Relaxed structures from a DFT study of interstitial Li at the C core of the basal 30° Shockley partial in SiC (P63mc)

They can include metastable forms and reference structures, such as a clean host or a free molecule. Learned potentials proposed many of the starting structures, and made any amorphous part.

The defect in the dipole's cell (C448LiSi448, net moment 1 μB), relaxed in r2SCAN:
897
Lattice="19.1785 -20.1684 -0.681 18.2296 20.1684 0.7312 0 0 12.3107" pbc="T T T"
Si 20.82 -2.201 0.128
C 15.399 -0.334 0.076
Si 11.821 0.269 0.071
C 17.266 -17.958 0.193
Si 20.831 -17.334 0.198
C 20.899 -5.355 0.239
Si 19.107 -4.731 0.224
C 19.056 -2.836 0.151
C 24.433 -2.801 0.182
Si 15.489 -2.224 0.183
Si 26.209 -2.138 0.195
C 15.55 -15.435 0.285
C 20.884 -15.443 0.251
Si 19.11 -14.81 0.26
C 19.139 -12.914 0.29
C 24.497 -12.924 0.316
Si 15.583 -12.289 0.322
Si 20.923 -12.29 0.292
C 15.591 -10.404 0.321
C 20.931 -10.399 0.302
Si 17.368 -9.773 0.3
Si 22.713 -9.763 0.324
C 17.362 -7.88 0.281
C 22.706 -7.862 0.317
Si 15.581 -7.262 0.294
Si 20.919 -7.245 0.282
C 15.562 -5.377 0.265
Si 13.78 -4.757 0.304
Si 24.474 -4.697 0.276
C 13.738 -2.866 0.262
C 13.804 -12.904 0.362
C 10.257 -10.39 0.424
C 26.286 -10.403 0.386
Si 12.036 -9.773 0.371
C 12.032 -7.891 0.351
Si 10.255 -7.276 0.41
Si 26.284 -7.212 0.392
C 10.252 -5.4 0.416
C 26.281 -5.3 0.358
Si 10.235 -2.318 0.416
C 10.233 -0.5 0.402
Si 28.069 -9.768 0.453
C 28.066 -7.856 0.478
Si 8.476 -4.783 0.5
Si 29.894 -4.699 0.543
C 31.672 -5.352 0.597
C 8.476 -2.912 0.556
C 29.938 -2.802 0.603
C 3.221 -2.844 0.666
Si 5.003 -2.221 0.65
Si 31.751 -2.192 0.69
C 5.085 -0.326 0.746
Si 8.634 0.267 0.733
C 31.877 -0.298 0.837
Si 3.329 0.31 0.775
Si 35.416 0.32 0.839
Si 30.14 0.343 0.91
C 3.421 2.201 0.878
C 8.822 2.139 1.02
C 30.2 2.242 1.024
Si 7.036 2.8 0.952
Si 33.736 2.845 0.961
C 7.08 4.694 1.004
Si 5.296 5.342 0.969
Si 7.108 7.861 1.044
Si 28.479 2.971 1.141
Si 10.695 5.295 1.129
Si 32.015 5.374 1.068
C 10.688 7.211 1.128
C 28.489 4.827 1.161
Si 26.709 5.421 1.239
C 26.708 7.298 1.23
Si 12.471 7.852 1.208
Si 28.487 7.905 1.17
C 12.464 9.752 1.217
Si 24.926 10.401 1.225
C 24.929 12.283 1.219
Si 12.472 12.922 1.248
C 24.999 2.252 1.313
Si 12.522 2.78 1.349
C 12.496 4.68 1.258
C 23.183 4.753 1.32
Si 16.078 5.348 1.325
Si 21.405 5.372 1.34
C 16.052 7.244 1.283
C 21.384 7.264 1.308
Si 17.828 7.875 1.303
Si 23.154 7.897 1.282
C 17.817 9.764 1.292
C 23.149 9.776 1.264
Si 14.248 10.389 1.262
Si 19.596 10.398 1.291
C 14.252 12.289 1.282
C 19.602 12.291 1.299
Si 17.826 12.914 1.308
Si 23.159 12.91 1.267
C 17.85 14.803 1.339
C 23.175 14.794 1.298
Si 16.079 15.437 1.339
Si 21.41 15.431 1.336
Si 25.075 0.352 1.435
C 14.343 2.186 1.418
C 19.709 2.215 1.424
Si 17.921 2.836 1.422
Si 23.225 2.865 1.369
C 17.866 4.725 1.356
C 16.129 17.332 1.401
Si 17.919 17.963 1.418
C 23.345 -0.298 1.523
Si 19.813 0.319 1.528
C 17.996 19.858 1.497
C 18.067 -0.324 1.565
Si 14.473 0.292 1.595
C 19.926 -17.96 1.722
Si 18.162 -17.33 1.74
C 16.399 -2.851 1.72
C 21.733 -2.824 1.69
Si 18.154 -2.213 1.677
Si 23.503 -2.182 1.686
C 12.709 -0.361 1.689
C 18.212 -15.44 1.794
Si 16.443 -14.806 1.823
Si 21.786 -14.814 1.8
C 21.815 -12.915 1.829
Si 18.25 -12.291 1.833
C 18.259 -10.403 1.837
Si 20.038 -9.769 1.837
C 14.698 -7.887 1.843
C 20.031 -7.873 1.822
Si 18.248 -7.255 1.813
C 18.228 -5.367 1.775
C 23.583 -5.335 1.817
Si 16.444 -4.744 1.785
Si 21.784 -4.719 1.772
C 27.207 -2.722 1.815
Si 12.839 -2.246 1.802
C 16.469 -12.914 1.853
Si 12.923 -12.276 1.911
Si 23.603 -12.293 1.853
C 12.927 -10.399 1.902
C 23.608 -10.396 1.87
Si 14.703 -9.775 1.864
Si 25.392 -9.76 1.915
C 25.388 -7.849 1.92
Si 12.917 -7.275 1.878
Si 23.598 -7.231 1.86
C 12.903 -5.396 1.861
Si 27.191 -4.655 1.903
Si 9.364 -9.773 1.97
C 9.363 -7.897 1.955
Si 7.588 -7.277 2.02
Si 28.965 -7.224 2.034
C 7.594 -5.404 2.046
Si 11.125 -4.78 1.951
C 11.094 -2.885 1.979
C 28.975 -5.319 2.051
Si 5.834 -4.752 2.107
Si 7.645 -2.256 2.131
Si 29.051 -2.16 2.143
Si 32.58 -4.723 2.16
C 5.864 -2.86 2.171
C 32.63 -2.826 2.228
Si 2.345 -2.21 2.216
Si 34.428 -2.202 2.267
C 7.744 -0.361 2.257
C 2.416 -0.314 2.292
Si 0.662 0.318 2.316
Si 5.985 0.291 2.304
Si 27.635 0.55 2.346
C 34.516 -0.307 2.366
Si 32.759 0.329 2.402
Si 4.332 2.824 2.437
C 29.273 -0.294 2.454
C 6.108 2.181 2.457
C 32.842 2.219 2.495
C 4.387 4.716 2.492
Si 9.772 2.73 2.63
Si 31.09 2.861 2.565
C 9.789 4.647 2.636
C 31.123 4.749 2.613
Si 7.996 5.311 2.566
C 8.006 7.222 2.589
C 27.619 2.369 2.704
Si 29.369 5.418 2.692
C 29.375 7.295 2.701
Si 9.791 7.849 2.656
C 9.786 9.754 2.681
Si 11.568 10.392 2.746
Si 25.852 2.918 2.823
C 25.827 4.791 2.796
Si 13.395 5.324 2.798
Si 24.054 5.397 2.843
C 13.374 7.227 2.761
C 18.721 7.254 2.848
C 24.043 7.282 2.819
Si 15.154 7.864 2.81
Si 20.494 7.884 2.844
Si 25.817 7.904 2.775
C 15.143 9.757 2.806
C 20.485 9.77 2.828
C 25.815 9.778 2.756
Si 16.925 10.393 2.828
Si 22.262 10.402 2.808
C 11.569 12.299 2.772
C 16.93 12.289 2.842
C 22.267 12.29 2.809
Si 15.152 12.914 2.83
Si 20.494 12.914 2.838
C 11.603 2.128 2.89
C 22.359 2.229 2.927
Si 15.243 2.821 2.944
Si 20.58 2.847 2.948
C 15.192 4.711 2.866
C 20.528 4.735 2.89
Si 18.747 5.36 2.887
C 15.176 14.806 2.862
C 20.515 14.801 2.869
Si 18.747 15.435 2.888
C 18.792 17.329 2.946
C 26.055 -0.248 2.988
Si 22.45 0.334 3.042
C 17.043 2.204 2.971
C 15.43 -0.341 3.119
C 20.706 -0.313 3.087
Si 17.168 0.308 3.081
C 19.056 -2.837 3.231
Si 15.506 -2.231 3.248
Si 20.819 -2.2 3.208
C 17.265 -17.957 3.269
Si 20.827 -17.332 3.275
C 20.883 -15.442 3.329
Si 19.109 -14.809 3.338
C 15.571 -5.384 3.34
C 20.898 -5.355 3.318
Si 19.108 -4.732 3.302
C 13.762 -2.885 3.318
C 24.449 -2.788 3.259
Si 26.237 -2.118 3.279
Si 11.79 0.239 3.252
C 15.55 -15.435 3.362
C 13.805 -12.905 3.439
C 19.138 -12.914 3.368
C 24.497 -12.924 3.394
Si 15.584 -12.29 3.399
Si 20.923 -12.29 3.369
C 15.593 -10.407 3.397
C 20.931 -10.399 3.38
Si 12.036 -9.778 3.449
Si 17.369 -9.775 3.377
Si 22.713 -9.764 3.402
C 12.034 -7.898 3.429
C 17.365 -7.883 3.358
C 22.706 -7.863 3.395
Si 15.586 -7.267 3.372
Si 20.919 -7.246 3.36
C 26.283 -5.3 3.434
Si 13.792 -4.772 3.374
Si 24.48 -4.69 3.354
C 10.255 -10.391 3.502
C 26.287 -10.404 3.464
Si 28.07 -9.768 3.529
Si 10.251 -7.295 3.484
Si 26.285 -7.212 3.469
C 10.246 -5.43 3.492
C 28.066 -7.856 3.554
Si 8.476 -4.797 3.583
Si 29.893 -4.701 3.626
C 8.474 -2.921 3.647
Si 10.234 -2.329 3.596
C 31.671 -5.352 3.675
C 3.21 -2.847 3.741
C 29.935 -2.804 3.693
Si 4.985 -2.224 3.724
Si 31.747 -2.188 3.774
C 5.046 -0.328 3.806
Si 3.305 0.312 3.842
C 31.858 -0.294 3.933
Si 8.579 0.256 3.855
Si 35.417 0.32 3.915
Si 30.101 0.351 4.005
C 3.417 2.203 3.955
Si 7.025 2.802 4.032
Si 33.736 2.845 4.038
Si 5.294 5.343 4.047
C 10.217 -0.508 4.15
C 8.804 2.134 4.098
C 30.203 2.24 4.109
C 7.078 4.694 4.082
Si 32.016 5.374 4.145
Si 7.109 7.86 4.121
Si 28.473 2.928 4.228
C 28.485 4.803 4.243
Si 10.699 5.294 4.202
C 10.69 7.209 4.205
Si 28.486 7.906 4.248
C 12.502 4.68 4.33
Si 26.711 5.415 4.317
C 26.708 7.294 4.307
Si 12.472 7.852 4.283
C 12.464 9.752 4.294
C 23.149 9.776 4.341
Si 14.248 10.389 4.339
Si 24.926 10.399 4.303
C 24.928 12.28 4.298
Si 12.471 12.922 4.326
Si 23.157 12.907 4.344
C 24.999 2.261 4.388
Si 12.538 2.786 4.417
Si 23.225 2.865 4.444
C 17.866 4.724 4.433
C 23.182 4.753 4.397
Si 16.078 5.348 4.402
Si 21.405 5.373 4.417
C 16.052 7.244 4.36
C 21.383 7.264 4.385
Si 17.828 7.875 4.38
Si 23.153 7.896 4.36
C 17.817 9.764 4.369
Si 19.596 10.398 4.369
C 14.252 12.289 4.36
C 19.602 12.291 4.377
Si 17.826 12.914 4.386
C 17.85 14.803 4.417
C 23.17 14.789 4.374
Si 16.079 15.437 4.416
Si 21.406 15.429 4.413
Si 25.114 0.369 4.496
C 14.36 2.183 4.489
C 19.709 2.214 4.503
Si 17.922 2.835 4.5
C 16.129 17.332 4.477
Si 17.918 17.962 4.495
C 18.059 -0.323 4.646
C 23.365 -0.289 4.584
Si 14.563 0.288 4.639
Si 19.808 0.319 4.609
C 17.996 19.858 4.573
C 12.877 -0.399 4.685
C 19.925 -17.96 4.801
Si 18.161 -17.33 4.818
Si 21.785 -4.717 4.849
C 16.397 -2.849 4.8
C 21.736 -2.821 4.766
Si 18.154 -2.212 4.757
Si 23.507 -2.175 4.759
C 18.211 -15.44 4.872
Si 16.443 -14.806 4.902
Si 21.784 -14.811 4.878
C 16.468 -12.914 4.931
C 21.815 -12.914 4.907
Si 18.249 -12.291 4.912
Si 23.603 -12.294 4.931
C 18.259 -10.404 4.916
C 23.609 -10.397 4.948
Si 14.707 -9.781 4.942
Si 20.038 -9.769 4.915
C 14.708 -7.898 4.92
C 20.031 -7.874 4.901
Si 18.249 -7.256 4.891
Si 23.598 -7.231 4.936
C 12.932 -5.426 4.936
C 18.228 -5.367 4.853
C 23.584 -5.335 4.892
Si 16.444 -4.744 4.864
C 27.198 -2.732 4.896
Si 12.887 -2.293 4.859
Si 12.923 -12.276 4.989
C 12.929 -10.4 4.981
Si 25.392 -9.759 4.992
C 9.362 -7.899 5.037
C 25.388 -7.848 4.997
Si 12.931 -7.293 4.956
Si 11.155 -4.847 5.013
Si 27.188 -4.658 4.981
C 11.172 -3.015 5.014
Si 9.364 -9.775 5.05
Si 7.587 -7.279 5.1
Si 28.964 -7.226 5.112
C 7.588 -5.406 5.125
C 28.973 -5.323 5.129
Si 5.824 -4.76 5.184
Si 32.582 -4.724 5.237
C 5.834 -2.874 5.245
Si 7.595 -2.269 5.198
Si 29.022 -2.148 5.222
C 32.635 -2.829 5.303
Si 2.342 -2.21 5.295
Si 34.431 -2.202 5.343
C 7.585 -0.375 5.287
C 2.414 -0.314 5.373
C 34.524 -0.307 5.441
Si 0.659 0.317 5.396
Si 5.898 0.297 5.372
C 29.161 -0.263 5.515
Si 32.772 0.33 5.471
C 6.095 2.183 5.536
Si 4.324 2.83 5.517
C 32.846 2.22 5.573
Si 31.094 2.863 5.64
C 4.384 4.719 5.57
Si 7.999 5.307 5.642
Si 9.79 2.731 5.686
C 9.797 4.644 5.711
C 31.125 4.751 5.69
C 8.007 7.22 5.666
Si 9.791 7.849 5.733
C 27.591 2.372 5.777
Si 29.37 5.42 5.762
C 13.374 7.229 5.838
C 29.376 7.296 5.776
C 9.786 9.754 5.758
C 25.814 9.777 5.834
Si 11.569 10.392 5.823
C 11.569 12.299 5.85
C 10.251 -0.515 5.926
Si 25.837 2.929 5.898
C 15.192 4.712 5.943
C 25.821 4.797 5.876
Si 13.397 5.327 5.875
Si 24.051 5.4 5.92
C 18.721 7.254 5.926
C 24.041 7.283 5.897
Si 15.154 7.865 5.887
Si 20.494 7.884 5.922
Si 25.816 7.903 5.852
C 15.143 9.757 5.884
C 20.485 9.769 5.906
Si 16.925 10.393 5.906
Si 22.262 10.402 5.886
C 16.931 12.289 5.92
C 22.267 12.29 5.888
Si 15.152 12.914 5.908
Si 20.494 12.913 5.916
C 15.177 14.805 5.94
C 20.514 14.8 5.948
C 25.948 -0.285 6.045
C 11.646 2.126 5.958
C 22.362 2.229 6.005
Si 15.246 2.822 6.021
Si 20.581 2.846 6.027
C 20.529 4.735 5.968
Si 18.747 5.36 5.965
Si 18.746 15.434 5.966
C 18.79 17.329 6.024
Si 11.949 0.217 6.112
Si 22.461 0.335 6.112
Si 27.59 0.554 6.14
C 17.044 2.205 6.05
C 15.423 -0.334 6.218
C 20.712 -0.312 6.163
Si 17.164 0.309 6.173
C 17.265 -17.958 6.349
C 19.056 -2.835 6.31
C 24.433 -2.801 6.338
Si 15.506 -2.225 6.334
Si 20.821 -2.2 6.285
Si 20.826 -17.332 6.354
C 15.549 -15.435 6.441
C 20.882 -15.441 6.407
Si 19.109 -14.809 6.416
C 19.138 -12.914 6.446
Si 20.923 -12.29 6.447
C 17.365 -7.882 6.436
Si 15.586 -7.266 6.45
Si 20.919 -7.245 6.438
C 15.571 -5.381 6.42
C 20.899 -5.355 6.395
Si 19.108 -4.731 6.381
Si 24.474 -4.697 6.432
C 13.762 -2.874 6.409
Si 26.209 -2.138 6.351
C 13.804 -12.905 6.518
C 24.5 -12.928 6.471
Si 15.583 -12.29 6.479
C 15.593 -10.407 6.478
C 20.931 -10.399 6.458
C 26.287 -10.403 6.54
Si 12.036 -9.778 6.528
Si 17.369 -9.774 6.456
Si 22.713 -9.763 6.479
C 12.034 -7.898 6.507
C 22.707 -7.862 6.472
Si 26.284 -7.212 6.547
C 26.281 -5.3 6.513
Si 13.791 -4.767 6.457
Si 10.261 -2.334 6.494
C 10.256 -10.392 6.581
Si 28.07 -9.768 6.607
C 28.066 -7.856 6.633
Si 10.251 -7.293 6.567
C 10.249 -5.427 6.567
Si 8.481 -4.786 6.652
Si 29.894 -4.699 6.698
C 8.486 -2.903 6.694
C 31.672 -5.352 6.752
C 3.208 -2.848 6.821
C 29.939 -2.802 6.758
Si 4.983 -2.224 6.808
Si 31.752 -2.192 6.845
Si 8.556 0.196 6.752
C 5.036 -0.329 6.901
Si 3.3 0.312 6.932
C 31.878 -0.298 6.992
Si 35.416 0.32 6.996
C 3.414 2.204 7.034
Si 30.141 0.343 7.065
Si 7.039 2.78 7.109
Si 33.736 2.845 7.117
Si 5.299 5.336 7.124
C 8.85 2.095 7.164
C 30.201 2.242 7.18
C 7.09 4.68 7.158
Si 32.015 5.374 7.224
Si 7.109 7.862 7.198
Si 28.479 2.971 7.296
C 28.489 4.827 7.317
Si 10.701 5.302 7.278
C 10.69 7.213 7.281
Si 28.487 7.904 7.326
C 12.501 4.689 7.407
Si 26.709 5.42 7.394
C 16.052 7.244 7.438
C 26.707 7.297 7.385
Si 12.473 7.853 7.361
Si 23.153 7.896 7.438
C 12.464 9.753 7.371
C 17.817 9.764 7.447
C 23.149 9.776 7.42
Si 14.248 10.389 7.417
Si 19.596 10.398 7.447
Si 24.926 10.399 7.382
C 14.252 12.29 7.437
C 24.928 12.28 7.378
Si 12.472 12.922 7.403
Si 23.157 12.906 7.424
C 24.999 2.252 7.469
Si 12.552 2.8 7.499
Si 23.224 2.864 7.525
C 17.866 4.725 7.512
C 23.182 4.752 7.476
Si 16.078 5.348 7.481
Si 21.405 5.372 7.496
C 21.383 7.264 7.463
Si 17.828 7.875 7.458
C 19.602 12.291 7.455
Si 17.826 12.914 7.464
C 17.85 14.803 7.496
C 23.169 14.788 7.456
Si 16.079 15.437 7.495
Si 21.405 15.428 7.493
Si 25.075 0.352 7.591
C 14.358 2.191 7.568
C 19.709 2.215 7.58
Si 17.921 2.836 7.579
C 16.128 17.332 7.557
Si 17.917 17.962 7.575
C 18.061 -0.322 7.727
C 23.345 -0.298 7.68
Si 14.495 0.296 7.725
Si 19.81 0.319 7.688
Li 10.508 0.858 7.722
C 17.995 19.858 7.656
C 21.732 -2.824 7.847
Si 18.153 -2.212 7.837
Si 23.503 -2.182 7.842
C 12.74 -0.349 7.789
C 19.926 -17.96 7.879
Si 18.162 -17.33 7.896
C 18.212 -15.44 7.95
C 18.227 -5.366 7.932
Si 16.443 -4.741 7.943
Si 21.783 -4.719 7.928
C 16.396 -2.847 7.881
Si 12.845 -2.248 7.934
Si 16.443 -14.806 7.979
Si 21.787 -14.814 7.955
C 16.469 -12.914 8.009
C 21.816 -12.915 7.985
Si 18.25 -12.291 7.99
Si 23.604 -12.294 8.008
C 18.259 -10.403 7.994
C 23.609 -10.397 8.025
Si 14.704 -9.775 8.02
Si 20.038 -9.769 7.993
C 14.7 -7.888 7.998
C 20.031 -7.873 7.978
Si 12.92 -7.275 8.033
Si 18.248 -7.254 7.969
Si 23.597 -7.231 8.016
C 12.91 -5.397 8.012
C 23.583 -5.335 7.973
C 27.207 -2.722 7.97
Si 12.923 -12.276 8.068
C 12.928 -10.399 8.06
Si 9.364 -9.773 8.129
Si 25.392 -9.76 8.07
C 9.362 -7.896 8.116
C 25.388 -7.848 8.075
Si 11.133 -4.781 8.078
Si 27.191 -4.655 8.058
C 11.11 -2.899 8.058
Si 7.59 -7.273 8.177
Si 28.965 -7.224 8.189
C 7.596 -5.397 8.2
C 28.975 -5.319 8.206
Si 5.833 -4.752 8.26
Si 32.58 -4.723 8.315
C 5.859 -2.864 8.317
Si 7.637 -2.252 8.274
Si 29.051 -2.16 8.299
C 7.709 -0.363 8.349
C 32.63 -2.826 8.383
Si 2.344 -2.21 8.376
Si 34.428 -2.202 8.423
Si 5.97 0.289 8.437
C 2.415 -0.315 8.458
C 34.517 -0.307 8.523
Si 0.662 0.318 8.477
Si 27.635 0.55 8.501
C 29.273 -0.294 8.609
Si 32.759 0.329 8.558
C 6.109 2.178 8.611
Si 4.333 2.824 8.591
C 4.388 4.716 8.647
C 32.842 2.218 8.651
Si 31.09 2.861 8.721
Si 7.99 5.32 8.722
C 8.004 7.226 8.743
Si 9.767 2.798 8.834
C 9.79 4.677 8.791
C 31.123 4.749 8.769
Si 29.369 5.418 8.848
Si 9.791 7.851 8.811
C 9.786 9.755 8.836
C 27.619 2.369 8.859
C 13.374 7.231 8.916
C 29.376 7.295 8.857
Si 25.817 7.904 8.931
C 25.815 9.778 8.912
Si 11.569 10.392 8.901
C 11.569 12.299 8.928
C 11.626 2.154 9.029
Si 25.852 2.918 8.978
C 15.19 4.712 9.022
C 20.527 4.735 9.047
C 25.827 4.791 8.952
Si 13.396 5.33 8.956
Si 18.746 5.36 9.043
Si 24.054 5.397 8.998
C 18.72 7.254 9.004
C 24.043 7.282 8.974
Si 15.154 7.865 8.966
Si 20.493 7.884 9
C 15.143 9.758 8.962
C 20.485 9.769 8.984
Si 16.925 10.393 8.984
Si 22.262 10.402 8.964
C 16.93 12.29 8.998
C 22.266 12.29 8.967
Si 15.152 12.914 8.986
Si 20.494 12.914 8.995
C 15.176 14.806 9.018
C 20.514 14.8 9.027
Si 18.747 15.434 9.044
C 26.055 -0.248 9.144
C 17.041 2.205 9.128
C 22.358 2.229 9.083
Si 15.244 2.822 9.103
Si 20.579 2.847 9.105
C 18.791 17.329 9.103
C 20.703 -0.313 9.245
Si 17.151 0.309 9.244
Si 22.448 0.334 9.199
C 15.4 -0.333 9.287
C 17.266 -17.958 9.426
Si 20.831 -17.334 9.43
C 19.053 -2.835 9.389
C 24.45 -2.788 9.414
Si 15.49 -2.223 9.408
Si 20.817 -2.2 9.365
Si 26.237 -2.118 9.434
Si 11.88 0.233 9.397
C 15.55 -15.435 9.518
C 20.884 -15.443 9.484
Si 19.11 -14.81 9.493
C 19.139 -12.915 9.524
C 24.497 -12.924 9.55
Si 20.923 -12.29 9.525
C 20.931 -10.399 9.535
Si 17.368 -9.773 9.533
C 17.362 -7.88 9.514
C 22.706 -7.863 9.55
Si 15.582 -7.261 9.527
Si 20.918 -7.245 9.516
C 15.563 -5.375 9.496
C 20.897 -5.355 9.474
Si 13.781 -4.755 9.532
Si 19.106 -4.73 9.459
Si 24.48 -4.69 9.509
C 13.738 -2.862 9.481
C 10.248 -0.454 9.527
C 13.805 -12.904 9.596
Si 15.584 -12.289 9.556
C 15.592 -10.404 9.554
C 26.287 -10.402 9.619
Si 12.036 -9.772 9.605
Si 22.713 -9.764 9.557
C 12.033 -7.89 9.584
Si 10.254 -7.277 9.639
Si 26.285 -7.212 9.624
C 10.253 -5.404 9.639
C 26.283 -5.3 9.589
Si 10.242 -2.262 9.628
C 10.256 -10.389 9.659
Si 28.07 -9.768 9.685
C 28.067 -7.856 9.71
Si 8.483 -4.772 9.732
C 31.671 -5.352 9.83
Si 29.893 -4.701 9.781
C 8.485 -2.897 9.784
C 29.935 -2.804 9.848
C 3.219 -2.844 9.897
Si 5.001 -2.222 9.881
Si 31.746 -2.188 9.93
Si 8.664 0.254 9.942
C 5.08 -0.328 9.97
Si 3.326 0.311 10.005
C 31.858 -0.294 10.089
Si 35.419 0.32 10.073
C 3.423 2.201 10.11
Si 30.1 0.351 10.16
Si 7.032 2.797 10.189
Si 33.736 2.845 10.194
C 7.079 4.694 10.236
Si 5.295 5.342 10.203
C 8.815 2.145 10.26
C 30.203 2.24 10.264
Si 32.016 5.374 10.301
Si 7.107 7.863 10.277
Si 28.473 2.928 10.383
C 28.485 4.803 10.399
Si 10.701 5.309 10.369
C 10.69 7.217 10.361
Si 12.473 7.854 10.441
Si 28.486 7.908 10.404
C 12.464 9.754 10.45
C 24.999 2.261 10.543
C 12.5 4.689 10.486
Si 26.712 5.415 10.472
C 16.051 7.244 10.516
C 21.384 7.265 10.541
C 26.709 7.295 10.463
Si 17.828 7.875 10.536
Si 23.154 7.897 10.515
C 17.817 9.764 10.525
C 23.149 9.777 10.497
Si 14.248 10.389 10.495
Si 19.596 10.398 10.525
Si 24.927 10.402 10.458
C 14.252 12.29 10.515
C 19.602 12.291 10.533
C 24.929 12.283 10.454
Si 12.471 12.922 10.481
Si 17.826 12.914 10.542
Si 23.159 12.91 10.501
C 23.174 14.793 10.531
C 14.353 2.189 10.646
Si 12.534 2.796 10.578
Si 23.225 2.866 10.6
C 17.864 4.724 10.59
C 23.182 4.754 10.552
Si 16.076 5.347 10.56
Si 21.405 5.373 10.573
C 17.851 14.803 10.574
Si 16.08 15.437 10.572
Si 21.41 15.431 10.569
C 16.13 17.332 10.634
C 23.365 -0.289 10.739
Si 25.114 0.369 10.651
C 19.706 2.214 10.659
Si 17.918 2.834 10.658
Si 17.919 17.962 10.652
C 17.998 19.858 10.734
C 18.046 -0.322 10.805
Si 14.52 0.295 10.822
Si 19.801 0.318 10.766
C 21.736 -2.821 10.921
Si 18.145 -2.211 10.914
Si 23.508 -2.175 10.914
C 12.807 -0.366 10.917
C 19.929 -17.961 10.956
Si 18.163 -17.331 10.973
C 18.213 -15.441 11.027
Si 21.786 -14.813 11.033
Si 18.246 -7.254 11.047
C 18.223 -5.365 11.009
C 23.584 -5.335 11.047
Si 16.437 -4.739 11.02
Si 21.786 -4.717 11.004
C 16.385 -2.844 10.958
Si 12.85 -2.256 11.031
Si 16.444 -14.806 11.057
C 16.469 -12.913 11.087
C 21.815 -12.915 11.063
Si 12.923 -12.274 11.144
Si 18.25 -12.291 11.067
Si 23.603 -12.293 11.086
C 12.927 -10.396 11.136
C 18.259 -10.402 11.071
C 23.609 -10.396 11.103
Si 14.704 -9.774 11.097
Si 20.037 -9.769 11.071
Si 25.392 -9.759 11.148
C 14.699 -7.887 11.075
C 20.03 -7.873 11.056
Si 12.921 -7.273 11.111
Si 23.598 -7.231 11.092
C 12.912 -5.397 11.092
Si 27.188 -4.658 11.136
C 27.198 -2.732 11.051
Si 9.366 -9.767 11.205
C 9.366 -7.887 11.191
C 25.388 -7.847 11.153
Si 11.136 -4.783 11.163
C 11.117 -2.918 11.16
Si 7.59 -7.272 11.252
Si 28.964 -7.226 11.268
C 7.596 -5.398 11.276
C 28.973 -5.323 11.285
Si 5.836 -4.749 11.338
Si 32.582 -4.725 11.392
C 5.862 -2.86 11.399
Si 7.638 -2.242 11.355
Si 29.022 -2.148 11.378
C 32.635 -2.829 11.459
Si 2.352 -2.21 11.451
Si 34.431 -2.202 11.499
C 2.43 -0.314 11.532
C 7.714 -0.349 11.462
Si 5.98 0.295 11.528
C 34.523 -0.307 11.597
Si 0.669 0.316 11.552
Si 32.771 0.33 11.626
C 29.161 -0.263 11.67
C 6.104 2.185 11.691
C 32.846 2.22 11.728
Si 4.333 2.826 11.671
C 4.386 4.718 11.725
Si 31.094 2.863 11.795
C 31.125 4.751 11.845
Si 7.997 5.312 11.799
C 8.006 7.224 11.821
C 27.59 2.372 11.932
Si 9.785 2.735 11.863
C 9.791 4.653 11.867
Si 29.37 5.421 11.917
C 29.376 7.297 11.931
Si 9.79 7.851 11.891
C 9.786 9.756 11.915
C 25.821 4.798 12.031
Si 13.393 5.325 12.037
C 13.373 7.228 11.996
Si 15.153 7.864 12.044
Si 25.818 7.906 12.007
C 15.143 9.757 12.039
C 25.816 9.781 11.989
Si 11.569 10.392 11.98
Si 22.262 10.403 12.041
C 11.569 12.299 12.006
C 22.267 12.292 12.043
C 11.624 2.154 12.105
Si 25.837 2.929 12.053
C 15.189 4.711 12.101
C 20.529 4.735 12.123
Si 18.747 5.36 12.12
Si 24.051 5.401 12.076
C 18.721 7.254 12.081
C 24.042 7.285 12.052
Si 20.494 7.884 12.077
C 20.486 9.77 12.062
Si 16.925 10.393 12.061
C 16.93 12.289 12.075
Si 15.152 12.914 12.064
Si 20.495 12.915 12.072
C 15.177 14.805 12.095
C 20.517 14.802 12.104
Si 18.749 15.435 12.122
C 25.948 -0.285 12.2
C 17.036 2.204 12.208
C 22.362 2.229 12.16
Si 15.236 2.821 12.183
Si 20.581 2.846 12.182
C 18.795 17.33 12.18
C 20.712 -0.313 12.316
Si 17.149 0.309 12.333
Si 22.461 0.335 12.266
Si 27.59 0.554 12.295
